Simulation summary

m-hafnia, Br$_\text{O}$ defect, O site surrounded by 3 Hf atoms averaging 2.08 Å away, m$_{tot}$(q = +2) = 1 μB, m$_{tot}$(q = +1) = 0 μB by HSE06 (remark: it has rearranged away from the named sites; one charge is never the lowest (negative U); the host also self-traps holes; such energies were too low in their lab check) => vertical photoionization energy (hole release from charge +2) 2.10 eV
beta-silicon nitride, Si$_\text{i}$ defect, spin state with total moment 0 μB for defect charge -2 and 1 μB for defect charge -3 by HISS (remark: such values missed their lab check) => vertical photoionization energy (electron release from charge -3) 2.53 eV, vertical emission energy if radiative (hole capture at charge -3) 4.09 eV